First-principles data

crystal	symmetry	theory	states at the Fermi level [per eV per atom]
Ca6Zn5Si	Cmmm	DFT (r2SCAN)	0.47
Th2Ni17	P63/mmc, hexagonal	DFT (r2SCAN)	1.11
GdThAu2	Pmn21, orthorhombic	DFT (r2SCAN)	0.85
Ni3AlGe	P-1, triclinic	DFT (r2SCAN)	0.32
Ba2Sr3Ca4	C2/m, monoclinic	DFT (r2SCAN)	1.33
BaRu6O12	P4/n, tetragonal	DFT (r2SCAN)	0.30
Sr2IrGa7	P-4m2, tetragonal	DFT (r2SCAN)	0.42
ScCoRuSi2	I-4m2	DFT (r2SCAN)	0.37
Sr2Ir	C2/m	DFT (r2SCAN)	0.51
Mg2Ti2Ir3	R-3m, rhombohedral	DFT (r2SCAN)	0.56
Sc2Ru3Al2	C2/m, monoclinic	DFT (r2SCAN)	0.22
BaCe4S8	C2/m, monoclinic	r²SCAN+rVV10	1.58
CeRhGe3	I4mm, tetragonal	DFT (r2SCAN)	0.33
Pd2RhSb	F-43m, cubic	DFT (r2SCAN)	0.57
SrCa2YS4	P2/m, monoclinic	DFT (r2SCAN)	0.23
BaSn2Bi2	R-3m, rhombohedral	r²SCAN+rVV10	0.026